## NbWO5 (C2/c, no. 15)
r2SCAN+U results
Weiss temperature θW: 0.35 K

## Eu2TbPuO6 (C2/m, no. 12)
DFT-r2SCAN results
remark: 4f levels left out
theoretical energy gap: 0.00 eV

## ZnCrO(PO4) (C2/c)
r2SCAN+U results
valence-band hole effective mass at an angle of 2° to c: 2.5 m_0
hole effective mass at 2° from the normal to the bc plane: 39 m_0
m*h,b: 41 m_0

## SrNiIn4 (Cmcm, no. 63)
DFT-r2SCAN results
number of 3d electrons per nickel atom in filled states: 9.0
Ni 3d-band center vs. EF (occupied states): -1.68 eV
number of 5s electrons per indium atom in filled states: 1.2
In 5s-band center vs. EF (occupied states): -5.39 eV
number of 5p electrons per indium atom in filled states: 2.2
In 5p-band center vs. EF (occupied states): -2.86 eV

## La5Bi4Te (Immm, no. 71)
r2SCAN+rVV10 results
EFG tensor eigenvalue Vzz for Te: 2.00 ×10²¹ V/m²
asymmetry parameter η of the Te EFG tensor: 0.32

## PtAu2F8 (P-1, no. 2)
r2SCAN+rVV10 results
average QTAIM atomic volume of Pt: 12.2 Å^3
average QTAIM atomic volume of Au: 18.0 Å^3
average QTAIM atomic volume of F: 12.9 Å^3

## Y4SnAsTe2 (P2/m, no. 10)
r2SCAN+rVV10 results
Fermi-level DOS projected onto Te 5p orbitals (per eV per Te atom): 0.058

## KLaSiS4 (P21)
r2SCAN with spin–orbit coupling results
valence-band spin splitting: 0.00 meV
spin splitting of the conduction band: 1 meV

## Ta2PtSe7 (C2/m)
r2SCAN+rVV10 results
bulk modulus B0: 40 GPa

## BiPt3O6 (Cmmm, no. 65)
DFT-r2SCAN results
atomic volume: 12.7 Å^3/atom

## SrZnGaGe2 (I-4m2, no. 119)
DFT-r2SCAN results
formation enthalpy: -0.35 eV per atom

## SnIr3Te5 (P2/m, no. 10)
DFT-r2SCAN results
Fermi-level density of states: 0.40 per eV per atom

## gold(II) sulfate (P-1, no. 2)
r2SCAN+rVV10 results
pressure derivative of the band gap: -136 meV/GPa
theoretical slope of Eg versus the natural logarithm of volume: 2.97 eV
theoretical hydrostatic deformation potential of the lowest direct gap (dE/d ln V): 2.93 eV
inverse volume compressibility: 21.8 GPa

## BaDy2MnO5 (Pnma, no. 62)
r2SCAN+U results
average QTAIM atomic volume of Ba: 23.2 Å^3
average QTAIM atomic volume of Dy: 13.1 Å^3
average QTAIM atomic volume of Mn: 10.1 Å^3
average QTAIM atomic volume of O: 13.5 Å^3

## Li4Au2CdAl (P-4m2, no. 115)
DFT-r2SCAN results
resistivity × MFP, worst axis: 13.4 ×10⁻¹⁶ Ω m²

## ZnAl (Cm, no. 8)
DFT-r2SCAN results
minimum zinc–aluminum bond distance d_min: 2.73 Å
Zn–Zn nearest-neighbor distance: 2.73 Å

## Ag2MnSnS4 (I-42m, no. 121)
DFT-r2SCAN results
hole eff. mass (ab plane): 1.9 m_0
hole mass parallel to the c-axis: 1.4 m_0

## Ti6Rh5Au (Immm)
DFT-r2SCAN results
atomic volume: 15.0 Å^3/atom

## Y3Ru2Al9 (Immm, no. 71)
DFT-r2SCAN results
volume-normalised absorption cross-section of a small spherical particle in water over 400–700 nm: 14 μm²/μm³
volume-normalised absorption cross-section of a small spherical particle in water over 700–1350 nm: 4.4 μm²/μm³

## hexagonal zirconium monophosphide
DFT-r2SCAN results
ε″ (interband, 0.5 eV): 47
ε″ (interband, 0.75 eV): 39
ε″ (interband, 1 eV): 33
ε″ (interband, 1.25 eV): 30
ε″ (interband, 1.5 eV): 25
ε″ (interband, 2 eV): 19

## SrZrSi2O7 (P21/c, no. 14)
DFT-r2SCAN results
pressure derivative of the band gap: 30.4 meV/GPa
theoretical slope of Eg versus the natural logarithm of volume: -3.24 eV
theoretical hydrostatic deformation potential of the lowest direct gap (dE/d ln V): -3.18 eV
inverse volume compressibility: 107 GPa

## Ta3WMn8 (P1, no. 1)
DFT-r2SCAN results
net spin magnetisation including spin-orbit coupling: 1.56 μB per formula unit

## NbFe2B4 (Immm, no. 71)
DFT-r2SCAN results
second-order elastic constant C11: 549 GPa
second-order elastic constant C12: 134 GPa
second-order elastic constant C13: 92.5 GPa
second-order elastic constant C22: 427 GPa
second-order elastic constant C23: 129 GPa
second-order elastic constant C33: 503 GPa

## Ca2MgPd4Ga3 (P-4m2)
DFT-r2SCAN results
ωp: 4.37 eV
Fermi velocity vF (rms): 5.87 ×10⁵ m/s
resistivity–mean free path product (ρλ): 16.5 ×10⁻¹⁶ Ω m²
smallest principal plasma frequency: 4.33 eV
highest plasma frequency ωp in any direction: 4.39 eV
product of resistivity and electron mean free path along the most favourable axis: 15.1 ×10⁻¹⁶ Ω m²